According to HSE03, KInTe₂ [#140] has a calculated band-gap energy of 1.6 eV.